First-principles data

Q: What does scalar-relativistic CCSD(T) give for an isolated neutral Na–W atom pair (lowest state found, E(AB) − E(A) − E(B)) (remark: not checked against measurements; lacks spin-orbit coupling, which matters here)?
A: The interaction energy at a separation of 0.9 Å is 143.1 eV, the interaction energy at a separation of 1 Å is 94.63 eV, the interaction energy at a separation of 1.1 Å is 63.03 eV, the interaction energy at a separation of 1.2 Å is 41.70 eV, the interaction energy at a separation of 1.3 Å is 27.83 eV and the interaction energy at a separation of 1.4 Å is 18.82 eV.

Q: What does scalar-relativistic LDA give for an isolated neutral Ne–Cr atom pair (lowest state found, E(AB) − E(A) − E(B)) (remark: not checked against measurements)?
A: The interaction energy at a separation of 1.5 Å is 4.404 eV, the interaction energy at a separation of 1.6 Å is 2.952 eV, the interaction energy at a separation of 1.8 Å is 1.311 eV, the interaction energy at a separation of 2 Å is 0.567 eV, the interaction energy at a separation of 2.2 Å is 0.248 eV and the interaction energy at a separation of 2.4 Å is 0.101 eV.

Q: What does scalar-relativistic LDA give for an isolated pair of neutral B and Bi atoms (lowest electronic state found, relative to the separate atoms) (remark: not checked against measurements)?
A: The interaction energy at a separation of 0.2 Å is 6611.2 eV, the interaction energy at a separation of 0.25 Å is 4125.7 eV, the interaction energy at a separation of 0.3 Å is 2722.2 eV, the interaction energy at a separation of 0.35 Å is 1854.4 eV, the interaction energy at a separation of 0.4 Å is 1306.1 eV and the interaction energy at a separation of 0.45 Å is 948.7 eV.

Task: estimate the scalar-relativistic Hartree-Fock result for an isolated pair of neutral As and Zr atoms (lowest electronic state found, relative to the separate atoms) (remark: not checked against measurements).
Answer: interaction energy at a separation of 2.2 Å 0.097 eV

Q: What does scalar-relativistic MP2 give for an isolated neutral Si–Ge atom pair (lowest state found, E(AB) − E(A) − E(B)) (remark: not checked against measurements)?
A: The interaction energy at a separation of 0.2 Å is 8531.3 eV, the interaction energy at a separation of 0.25 Å is 5341.2 eV, the interaction energy at a separation of 0.3 Å is 3484.0 eV, the interaction energy at a separation of 0.35 Å is 2348.3 eV, the interaction energy at a separation of 0.4 Å is 1642.3 eV and the interaction energy at a separation of 0.45 Å is 1190.2 eV.

Q: What does scalar-relativistic CCSD(T) give for an isolated neutral H–Ru atom pair (lowest state found, E(AB) − E(A) − E(B)) (remark: not checked against measurements)?
A: The interaction energy at a separation of 1.2 Å is -0.769 eV and the interaction energy at a separation of 1.3 Å is -1.866 eV.

Q: What does scalar-relativistic Hartree-Fock give for an isolated neutral Re–Pt atom pair (lowest state found, E(AB) − E(A) − E(B)) (remark: not checked against measurements)?
A: The interaction energy at a separation of 1 Å is 307.2 eV.

Task: estimate the scalar-relativistic PBE0 result for an isolated neutral Ga–Ir atom pair (lowest state found, E(AB) − E(A) − E(B)) (remark: not checked against measurements).
Answer: interaction energy at a separation of 0.8 Å 472.5 eV and interaction energy at a separation of 0.9 Å 285.9 eV

Q: What does scalar-relativistic r2SCAN give for an isolated neutral Si–Lu atom pair (lowest state found, E(AB) − E(A) − E(B)) (remark: not checked against measurements)?
A: The interaction energy at a separation of 2 Å is -0.401 eV and the interaction energy at a separation of 2.2 Å is -1.857 eV.

Task: estimate the scalar-relativistic LDA result for an isolated neutral Be–Sr atom pair (lowest state found, E(AB) − E(A) − E(B)) (remark: not checked against measurements).
Answer: interaction energy at a separation of 0.35 Å 955.8 eV, interaction energy at a separation of 0.4 Å 687.8 eV, interaction energy at a separation of 0.45 Å 503.0 eV, interaction energy at a separation of 0.5 Å 375.3 eV, interaction energy at a separation of 0.6 Å 222.6 eV and interaction energy at a separation of 0.7 Å 141.3 eV

Task: estimate the scalar-relativistic ωB97M-V result for an isolated pair of neutral Na and Cu atoms (lowest electronic state found, relative to the separate atoms) (remark: not checked against measurements).
Answer: interaction energy at a separation of 0.15 Å 10725.6 eV, interaction energy at a separation of 0.2 Å 6123.2 eV, interaction energy at a separation of 0.25 Å 3896.2 eV, interaction energy at a separation of 0.3 Å 2578.3 eV, interaction energy at a separation of 0.35 Å 1731.0 eV and interaction energy at a separation of 0.4 Å 1197.8 eV

Q: What does scalar-relativistic LDA give for an isolated neutral Rb–Zr atom pair (lowest state found, E(AB) − E(A) − E(B)) (remark: not checked against measurements)?
A: The interaction energy at a separation of 2.2 Å is 0.930 eV, the interaction energy at a separation of 2.4 Å is -0.038 eV, the interaction energy at a separation of 2.6 Å is -0.517 eV, the interaction energy at a separation of 2.8 Å is -0.810 eV and the interaction energy at a separation of 3 Å is -0.986 eV.